Computed values

- Sn₄Al [Ccce], (001) facet, 6.6 Å film: PBEsol density of states within about 0.2 eV of the Fermi level 0.571 states/eV per atom